Computed values

Y3AsS2 (10-10) in P-3m1, 10.2 Å film / PBEsol / density of states N(E) averaged over approximately EF ± 0.2 eV: 0.530 states/eV per atom